[DD-PBE0] interstitially incorporated O2 molecule in amorphous InGaZnO4 prepared by melt quenching at 270 K/ps, at a site beside a void where it rests at charge 0 as a triplet O2 molecule, with O bonded to In at 2.60 Å, and O bonded to Zn at 2.37 Å (remark: a learned potential made the glass; not checked against measurements, and a related check on crystals missed; one site in one model): transition level below conduction band (0/-2) = 1.24 eV, transition level below conduction band (0/-1) = 1.48 eV, transition level below conduction band (-1/-2) = 1.00 eV